* GaAs/Al$_{0.75}$Ga$_{0.25}$As grown on AlAs(001): HSE06 + spin-orbit coupling conduction band step from GaAs to Al$_{0.75}$Ga$_{0.25}$As 0.251 eV, valence band step from Al$_{0.75}$Ga$_{0.25}$As to GaAs 0.448 eV, calculated E$_g$(GaAs) 1.27 eV, calculated E$_g$(Al$_{0.75}$Ga$_{0.25}$As) 1.97 eV
* P6$_3$/mmc Ti$_2$InN(0001)/Fddd TiSi$_2$(010) interface, coincidence cell 2: r2SCAN+rVV10 ideal work of separation 4.02 J/m², shortest distance across the interface 2.50 Å, V$_{CPD}$ 0.591 eV
* HfS2 on phosphorene: HSE06 with r2SCAN's spin-orbit shift calculated E$_g$(phosphorene) 1.55 eV, calculated E$_g$(HfS$_2$) 2.01 eV
* Pnma NiGe(001) on an I4$_1$/a HfGeO$_4$(001) substrate: r2SCAN+rVV10 with HSE06 band edges (remark: this method failed a lab check: a barrier's change between two metals on one substrate) E$_c$ − E$_F$ at the interface 2.01 eV, E$_F$ − E$_v$ at the interface 4.24 eV
* NbSn$_2$ (No. 70): PBEsol incompressibility 109 GPa
* monolayer WSe$_2$ on a Pd(100) electrode: r2SCAN+rVV10 unrelaxed work of adhesion 1.28 J/m², interlayer spacing at the contact 2.35 Å, work function Φ of the contact 5.17 eV, vacuum-level shift ΔE$_{vac}$ upon sheet adsorption -0.628 eV
* I4/mmm Ba$_4$Sb$_2$O(001)/Fd-3m C(100) interface: r2SCAN+rVV10 ideal work of separation 1.53 J/m², shortest distance across the interface 2.22 Å
* P-3m1 SrMg2N2(0001) on I-42d CuGaS2(101): r2SCAN+rVV10 with HSE06 band edges valence band step from CuGaS$_2$ to SrMg$_2$N$_2$ -0.0751 eV, conduction band step from CuGaS$_2$ to SrMg$_2$N$_2$ 0.687 eV
* R-3m RbNdSe$_2$(0001) with a Pnma GaO$_2$H(100) overlayer, coincidence cell 2: r2SCAN+rVV10 with HSE06 band edges (remark: 4f levels left out) valence band step from RbNdSe$_2$ to GaO$_2$H -4.94 eV, conduction band step from RbNdSe$_2$ to GaO$_2$H -1.92 eV
* F-43m CdS(110)/Fm-3m KBr(110) interface: r2SCAN+rVV10 ideal work of separation 0.316 J/m², shortest distance across the interface 2.78 Å, interfacial dipole energy 1.37 eV
* Fdd2 Sr$_3$As$_4$(110)/I4$_1$/amd Mg$_2$NF(001) interface: r2SCAN+rVV10 ideal work of separation 0.688 J/m², shortest distance across the interface 2.67 Å, interfacial dipole energy 0.159 eV
* P2$_1$/m PbTi$_3$O$_7$(100) with a Cmcm Ta$_3$N$_5$(001) overlayer: r2SCAN+rVV10 with HSE06 band edges valence band step from PbTi$_3$O$_7$ to Ta$_3$N$_5$ 1.85 eV, conduction band step from PbTi$_3$O$_7$ to Ta$_3$N$_5$ 0.801 eV
* Pm-3m PaIr$_3$(100)/P-6m2 WC(10-10) interface: r2SCAN+rVV10 ideal work of separation 5.89 J/m², shortest distance across the interface 2.14 Å, V$_{CPD}$ -0.324 eV
* C2/c Nb$_2$O$_5$(100)/F-43m AlP(110) interface: r2SCAN+rVV10 ideal work of separation 0.874 J/m², shortest distance across the interface 1.71 Å, interfacial dipole energy 0.136 eV
* PbHfO3/SrHfO3 on PbHfO3(001): a dielectric-dependent hybrid + spin-orbit coupling valence band step from SrHfO$_3$ to PbHfO$_3$ 1.27 eV, calculated E$_g$(PbHfO$_3$) 3.48 eV, calculated E$_g$(SrHfO$_3$) 6.43 eV
* Fd-3m YPt$_2$(110)/C2/m Al$_2$O$_3$(100) interface: r2SCAN+rVV10 (remark: this method failed a lab check: work of separation) ideal work of separation 0.869 J/m²